Calculated properties

r2SCAN gives tetragonal Mg5Pd4Al4 intermetallic in I4/m, no. 87 an optical reflectivity R at 450 nm of 71 %, an optical reflectivity R at 550 nm of 66 %, an optical reflectivity R at 633 nm of 70 % and an optical reflectivity R at 650 nm of 71 %.
r2SCAN gives Nb6Ru5Ir in Cm a formation energy per atom of -0.4 eV atom⁻¹.
r2SCAN predicts that monoclinic Hf3Al7 intermetallic in C2/m, no. 12 has an ε2 at 3 eV excluding the intraband (Drude) term of 17 and an ε2 at 5 eV excluding the intraband (Drude) term of 12.
r2SCAN gives La8Ru2C in C2/m a number of 5d electrons per lanthanum atom in filled states of 2.1, an occupied La 5d band center relative to the Fermi level of -1.45 eV, a number of 4f electrons per lanthanum atom in filled states of 0.2, an occupied La 4f band center relative to the Fermi level of -1.45 eV, a number of 4d electrons per ruthenium atom in filled states of 7.4 and an occupied Ru 4d band center relative to the Fermi level of -2.05 eV.
r2SCAN predicts that rhombohedral Co2IrPt intermetallic in R-3m, no. 166 has an electronic density of states at the Fermi level N(EF) of 1.01 per eV per atom.
r2SCAN shifted to the HSE06 gap gives cubic AgAl5S8 (silver aluminum sulfide) in F-43m, no. 216 a 589 nm absorption coefficient due to k-conserving transitions of 0.00 per μm and an ideal solar conversion efficiency of a 0.5 micron thick PV cell without phonon-assisted absorption of 9.8 %.
r2SCAN gives orthorhombic ZrAgZn14 intermetallic in Amm2, no. 38 a ρλ along the worst axis of 19.6 ×10⁻¹⁶ Ω m².
r2SCAN gives trigonal Zr3Mn8In intermetallic in P3m1, no. 156 a closest Mn–Mn contact distance of 2.55 Å, a Zr–Mn nearest-neighbor distance of 2.98 Å, a closest Zr–Zr contact distance of 2.98 Å and a Mn–In nearest-neighbor distance of 3.00 Å.
r2SCAN+U shifted to the HSE06 gap gives triclinic Li7FeO5F in P1, no. 1 a calculated absorption threshold measured from the band-gap energy of 0.10 eV, a photon energy hν at the 10 per micron onset of direct absorption of 2.33 eV, a 589 nm absorption coefficient due to k-conserving transitions of 0.00 per μm and an ideal solar conversion efficiency of a 0.5 micron thick PV cell without phonon-assisted absorption of 15.3 %.
r2SCAN gives ScRuAs in P-62m a Ru–As nearest-neighbor distance of 2.48 Å and a Sc–As nearest-neighbor distance of 2.74 Å.
r2SCAN+U shifted to the HSE06 gap gives monoclinic Li4MnTaO6 (lithium manganese tantalum oxide) in C2, no. 5 a RI (long-wavelength limit) of 1.96, an optical dielectric constant of 3.85, an index of refraction n for 589 nm light of 2.01, a zero-frequency electronic birefringence Δn(0) of 0.160, a refractive-index anisotropy at 589 nm of 0.179 and a constringence of 24.
r2SCAN shifted to the HSE06 gap predicts that MgBeSe2 in I-42d has a RI (long-wavelength limit) of 2.23, an optical dielectric constant of 4.96, an index of refraction n for 589 nm light of 2.31, a zero-frequency electronic birefringence Δn(0) of 0.009, a refractive-index anisotropy at 589 nm of 0.010 and a constringence of 21.